TiRuRhSn (F-43m) / r2SCAN / unscreened plasma energy of free electrons 2.29 eV / lowest plasmon 9.20 eV / sunlight absorbed by an opaque piece 51 % / daylight through a 10 nm film 18 % / mean interband ε2 from 800 to 2500 nm 17
RbSi2BO6 (P212121) / r2SCAN / volume 13 Å³ per atom
Cd3(AsO4)2 (P2_1/c) / r2SCAN / electron density of states mass 0.32 m_e / effective density of conduction states at 300 K 4.5e+18 per cm³ / distance to the next conduction band 1.50 eV / hole mass 4.4 m_e / hole density of states mass 5.9 m_e / effective density of valence states at 300 K 3.6e+20 per cm³
Na3SnCl6 (R3) / r²SCAN+rVV10 / hole mass (in the ab plane) 23 m_e